Computed values

orthorhombic Mn2Co3B4 (Immm) by a learned potential, Reuss's bound at 300 K, on a structure that the potential relaxed and DFT didn't → Reuss bulk modulus at 300 K from a machine-learning interatomic potential 178.1 GPa
orthorhombic ZnBeSe2 (Pmc21) by HSE06 → theoretical VBM–CBM gap 3.42 eV
BaZr(BO3)2 (R-3) by r²SCAN, fully quasi-harmonic → fully quasi-harmonic mean linear thermal expansivity at T = 300 K computed with r2SCAN 4.8 10⁻⁶/K
hexagonal RePt2 (P63/mmc) by r2SCAN → volume per atom 15.1 Å³/atom
orthorhombic CsKTeS2 (Cmc21) by r2SCAN → ion-clamped dielectric constant 5.05
tetragonal SrCuSbF (P4/nmm) by r²SCAN+rVV10 → theoretical VBM–CBM gap 0.00 eV
hexagonal Ca2CuPS (P63/mmc) by r2SCAN → theoretical VBM–CBM gap 0.30 eV
orthorhombic ZrIrAs (Pnma) by r²SCAN+rVV10 → total magnetic moment per atom 0.00 μB per atom